First-principles data

Q: What does r²SCAN+U give for MnSc2VO6 (P1) (at 300 K)?
A: The cubic forces at classical thermal displacements percent of harmonic is 16, the four phonon percent of heat carrying phonons scattering is 5 and the tunnelling percent of conductivity is 6.

Task: estimate the r²SCAN result for TbVO4 (I41/amd) (at 600 K).
Answer: cubic forces at classical thermal displacements percent of harmonic 19, four phonon percent of heat carrying phonons scattering 11 and tunnelling percent of conductivity 11